DFT results

| compound | symmetry | system | method | remark | net magnetic moment [μB/atom] |
|---|---|---|---|---|---|
| Ti6Fe3CoZn2 | I4mm | - | PBEsol | - | 0.1 |
| Pd2NiAu | R-3m | (11-20) surface, t_film = 5.5 Å | HSE06 | doubtful: the cells may be in different spin or electronic states, so their differences needn't come from the stated change | 0.4 |
| LaMn2SiN | Cmcm | - | r2SCAN+SOC | not the ground state | 0.9 |
| Cr6N2AsP | I-42m | - | PBEsol | doubtful | 0.1 |
| PtFeO2 | - | thin (11-20)-oriented layer, ca. 8 Å thick, in the ordered crystal's own setting | r2SCAN | - | 0.8 |
| La2Rh2Bi | - | (100) film, about 8 Å thick (on the ordered crystal's own axes), with Nd for the outermost La | PBEsol | - | 0.7 |
| MgSc2Mn | P4/mmm | (1 1 0) surface, t_film = 8.9 Å | LDA | - | 0.5 |
| Sc2Fe3Si | P63/mmc | - | HSE06 | - | 1.0 |
| Fe8Ga | Immm | - | r2SCAN | - | 2.3 |
| PuNiC2 | Amm2 | - | r2SCAN | - | 1.4 |
| MnS2 | R-3m | - | r2SCAN+rVV10 | - | 1.0 |
| MgMn2F6 | R-3 | - | LDA+U | - | 1.1 |
| Rb2NaMnF6 | I4/mmm | - | HSE06 | - | 0.4 |
| MnRhAs | P63mc | (11-20) surface, 4.0 Å film | HSE06 | - | 1.5 |
| Fe2Pt2Ni3 | I4/mmm | (101) surface, 7.8 Å film | BEEF-vdW | - | 1.2 |
| Ce2YCd9 | Immm | - | LDA | - | 0.1 |
| Cr4AgZnTe4Se4 | Imm2 | - | HSE06 | - | 0.8 |
| Ru2Co2NiAl5 | - | thin (11-20)-oriented layer, thickness ≈ 8 Å, indices referred to the ordered cell, Cu substituted for the outermost Al | PBEsol | - | 0.2 |
| MnPdP | P4/nmm | - | HSE06 | - | 0.8 |
| MnRhPtAl | F-43m | (1 1 0) surface, t_film = 6.4 Å | HLE17 | - | 1.2 |
| In2MnHfTiS6 | C2 | - | HSE06 | - | 0.5 |
| Rh4Co | I4/m | - | vdW-DF-C09 | - | 0.4 |
| TaCo2Ni | I-4m2 | - | LDA | - | 0.3 |
| Ta8Zn | - | thin (110)-oriented layer, thickness ~14 Å, Ti replacing the outermost Ta atoms | HSE06 | - | 0.7 |
| Fe7Ir | I4/mmm | (1 0 0) surface, t_film = 4.0 Å | HSE06 | - | 2.8 |
| FeCo4Ni3 | R3m | (11-20) surface, t_film = 4.9 Å | GAM | - | 1.5 |
| MgMoF6 | C2/m | sheet, 1 layer | HLE16 | - | 0.2 |
| TiCl2I | Cmcm | - | N12 | doubtful: the cell's symmetry or starting geometry may have kept it from a lower structure | 0.0 |
| IrCoAl2 | P4/mmm | (110) surface, 4.1 Å film | r2SCAN | doubtful | 0.4 |
| MoMn2Ga | Fm-3m | (1 1 0) surface, t_film = 6.2 Å | r2SCAN | doubtful | 1.5 |
| CoNiCu2 | C2/m | - | BEEF-vdW | - | 0.5 |
| V3CrSe8 | R-3m | 2D slab, 2 layers thick | r2SCAN+rVV10 | - | 0.5 |